HSE06 hybrid DFT gives Ti4Co2Al5 (P2/m, monoclinic) a density of states within about 0.4 eV of the Fermi level of 0.335 states/eV per atom. r2SCAN meta-GGA predicts that Au3Cu4 (Fmmm, orthorhombic) has a density of states within about 0.4 eV of the Fermi level of 0.271 states/eV per atom. r2SCAN meta-GGA predicts that a neutral tantalum monovacancy in Ti3TaSn2 (P-3m1, trigonal) (54-atom cell) has a density of states within about 0.4 eV of the Fermi level of 0.765 states/eV per atom. HSE06 hybrid DFT predicts that tin substituting for gallium (12-fold site) in Y4PtGa12 (Im-3m, cubic) (1 in 24) (remark: doubtful) has a density of states within about 0.4 eV of the Fermi level of 0.249 states/eV per atom. HSE06 hybrid DFT gives selenium substituting for antimony (site 3 of 3) in InGa4As2Sb3 (R3m, rhombohedral) (1 in 9) a density of states within about 0.4 eV of the Fermi level of 0.133 states/eV per atom. GGA-PBEsol gives NiCu2Sb4 (C2/m) (remark: doubtful: the cells may differ in a second way, such as a distortion that only some of them made, so their differences needn't come from the stated change) a density of states within about 0.4 eV of the Fermi level of 0.458 states/eV per atom. DFT-LDA gives a neutral calcium interstitial in Ca5SbP2 (I4/mcm, tetragonal) (32-atom cell) a density of states within about 0.4 eV of the Fermi level of 0.274 states/eV per atom. GGA-PBEsol gives a neutral nitrogen monovacancy (next to 5 Ti and 1 V) in Ti2VCN2 (I4mm, tetragonal) (30-atom cell) a density of states within about 0.4 eV of the Fermi level of 0.461 states/eV per atom. mBEEF predicts that Mo substituting for Fe (next to 4 Fe and 4 Si) in Fe3Si (Fm-3m) (16.7% Mo) has a density of states within about 0.4 eV of the Fermi level of 0.729 states/eV per atom, a spin polarisation near the Fermi level of -16.57 %, a net spin moment of the cell of 10.09 μB and a largest spin moment on one atom of 2.375 μB. optB88-vdW gives TiSn3S5Se3 (P1, triclinic) (remark: doubtful: the average over energy may be far from the value at the Fermi level itself, and can even change the other way) a density of states within about 0.4 eV of the Fermi level of 0.284 states/eV per atom. r2SCAN meta-GGA gives Y8As3Te4Se (R-3m, rhombohedral) a density of states within about 0.4 eV of the Fermi level of 0.379 states/eV per atom. r2SCAN meta-GGA gives Cu substituting for Rh in SrMgRh4 (F-43m) (25% Cu) a density of states within about 0.4 eV of the Fermi level of 0.886 states/eV per atom. OFR2 predicts that Zr5Sb3Se (P63/mcm, hexagonal) has a density of states within about 0.4 eV of the Fermi level of 0.593 states/eV per atom. r2SCAN meta-GGA predicts that a neutral gold monovacancy (next to 11 Au, 1 Ba and 1 Zn) in BaAu11Zn (P-1, triclinic) (26-atom cell) has a density of states within about 0.4 eV of the Fermi level of 0.263 states/eV per atom. GGA-PBEsol gives Ti3Pd5 (P4/mmm) a density of states within about 0.4 eV of the Fermi level of 0.771 states/eV per atom. SOGGA11 gives Sn substituting for Si (5-fold site) in Sr2Au4ZnSi3 (C222) (1 in 9) a density of states within about 0.4 eV of the Fermi level of 0.385 states/eV per atom.